molybdenum in Im-3m, ordered Pt-for-Mo substitution (1 per 16 Mo sites), neutral Mo15Pt supercell, space group Pm-3m, uniaxial tension along [100], transverse stresses relaxed by DFT (r2SCAN) → E_strain at tensile strain ε = 12.5% 174.1 meV/atom, E_strain at tensile strain ε = 15% 222.7 meV/atom
ruthenium metal in P6_3/mmc, ordered Ti-for-Ru substitution (1 per 16 Ru sites), cell formula Ru15Ti, SG P-6m2, charge 0, tensile axis [0001], other σ_ij = 0 by DFT (r2SCAN) (remark: run without spin, though a magnetic state lies lower at the highest stress) → E_strain at tensile strain ε = 15% 324.1 meV/atom
tungsten in Pm-3n, A15 crystal, stretched in the [110] direction, cell otherwise free to relax by DFT (r2SCAN) (remark: past the first instability in r2SCAN) → E_strain at tensile strain ε = 17.5% 355.9 meV/atom, E_strain at tensile strain ε = 20% 437.6 meV/atom, E_strain at tensile strain ε = 22.5% 518.6 meV/atom, E_strain at tensile strain ε = 25% 597.3 meV/atom
ZnS in P63mc, wurtzite structure, in tension along [0001], other stresses relaxed by DFT (r2SCAN) → E_strain at tensile strain ε = 1% 0.9 meV/atom, E_strain at tensile strain ε = 2.5% 5.3 meV/atom, E_strain at tensile strain ε = 5% 20.1 meV/atom, E_strain at tensile strain ε = 7.5% 43.5 meV/atom, E_strain at tensile strain ε = 10% 74.3 meV/atom, E_strain at tensile strain ε = 12.5% 110.7 meV/atom
scandium trialuminide in Pm-3m, AuCu₃-type structure, shear strain on (001) in [100], with all other stresses allowed to relax by DFT (r2SCAN) → elastic strain energy per atom at a shear strain of 21% 143.1 meV/atom
Ni2Al3 in P-3m1, D513, tensile strain along [2-1-10], remaining stresses relaxed by DFT (r2SCAN) → E_strain at tensile strain ε = 1% 1.0 meV/atom, E_strain at tensile strain ε = 2.5% 6.0 meV/atom, E_strain at tensile strain ε = 5% 23.4 meV/atom, E_strain at tensile strain ε = 7.5% 50.8 meV/atom, E_strain at tensile strain ε = 10% 86.7 meV/atom, E_strain at tensile strain ε = 12.5% 129.2 meV/atom